DFT results

crystal  symmetry  case  theory  remark  result
AgTe3I  Pmna  Bi substituting for Te (3-fold site), 1 in 24  PBEsol  -  computed widest gap in the density of states around E<sub>F</sub> 0.384 eV; computed electronic gap between occupied and empty levels 0.000 eV
NbTiSi<sub>4</sub>  No. 12  -  HSE12s  -  computed E<sub>g</sub> 0.00 eV
GaPd<sub>2</sub>La  No. 166  (11-20)-oriented surface, 8.8 Å thick film  r2SCAN+SOC  -  surface energy σ 1.19 J/m2
Al<sub>2</sub>ZnY<sub>3</sub>  No. 123  neutral oxygen at an interstitial site, 24-atom cell, chemical potentials of the pure elements  r2SCAN  -  E<sub>form</sub> -5.19 eV
VSiSb  P4/nmm  Nb substituting for V, 1 in 8  PBEsol  -  DOS within ~0.4 eV of E<sub>F</sub> 0.295 states/eV per atom
RhMgSr<sub>2</sub>O<sub>6</sub>  No. 148  chlorine substitutional on oxygen, sublattice concentration 1/18  r2SCAN  not the ground state  a-axis length 5.631 Å; lattice parameter c 13.79 Å; ⟨d<sub>NN</sub>⟩ (dopant site, 2-fold coordination) 2.402 Å; per-atom volume change ΔV/V<sub>0</sub> 4.050 %
Nb2Pd9Bi  P4/mmm  W substituting for Nb, 1 in 4  HSE12s  -  DOS within ~0.4 eV of E<sub>F</sub> 0.525 states/eV per atom
rutile VO2  P42/mnm  (101) surface, 4.8 Å film  HSE03  doubtful  ionization potential (IP) 6.12 eV